DFT results

Calculations on Mg₂Sc₂Pd₅Pt₇ (I4̄2m, tetragonal) with WC (remark: doubtful: it includes the strain energy of another functional's geometry) yield an energy relative to the composition-weighted average of MgScPd₆ and MgScPt₆ in their P4/mmm forms of -5.377 meV per atom.